Calculations on Si–Ge bond cleavage in SiH2(GeH3)-GeH3 (a cluster model of SiGe) by aqueous F⁻ in the presence of NH4⁺ (microsolvated by 3 additional H2O, c(preassociated etchant) = 1 mol/L, associative path) with LC-ωPBE-D3(BJ)/SMD//B3LYP-D4 (remark: this method missed its lab check; no saddle was found, so a constrained structure stands in for it) yield a G_rel of the 3rd TS (Si-O bond-forming step, T = 25 °C, zero at separated reactants) of 97.1 kJ/mol. With r2SCAN-D4/SMD//B3LYP-D4, we obtain for the aqueous cleavage of the Sn-O bond of Sn(CH3)2(OH)-OSn(OH)2CH3 (a cluster model of a tin-oxo resist) by HF (3 further explicit waters, etchant at 1 mol/L, a path on which the metal first binds the new group) (remark: this method missed its lab check; no saddle was found, so a constrained structure stands in for it; includes the metal's uptake of water; the metal may hold too few waters; forms with a further bridge, which can be much lower, were left out) a Gibbs energy of the third transition state relative to the separated reactants (Sn-O forms and Sn-O breaks, 25 °C) of -10.7 kJ/mol. With ωB97M-V/C-PCM//B3LYP-D4, we obtain for the cleavage of the Ta–O bond by HF in water for the TaO(OH)2-OTaO(OH)2 cluster model of Ta2O5 (explicit solvation by 4 further H2O, 1 mol dm⁻³ etchant, mechanism in which the metal first coordinates the new ligand) (remark: this method missed its lab check; the vibrations don't confirm a saddle; includes the metal's uptake of water; the metal may hold too few waters; forms with a further bridge, which can be much lower, were left out) a TS3 free energy vs. free reactants (Ta-O bond rupture, 25 °C) of -101.0 kJ/mol. Calculations on the cleavage of the In–P bond by HBr in water for the In(OH)2(H2O)-PH2 cluster model of InP (extra explicit H2O: 3, etchant: 1 mol/L, preassociated, pathway: metal binds incoming ligand first) with LC-ωPBE-D3(BJ)/SMD//B3LYP-D4 (remark: this method missed its lab check; in ωB97M-V/SMD it lies below a neighboring minimum, so is no barrier from that side; includes the metal's uptake of water; the metal may hold too few waters) yield a TS3 free energy vs. free reactants (In-P bond rupture, 25 °C) of -36.7 kJ/mol.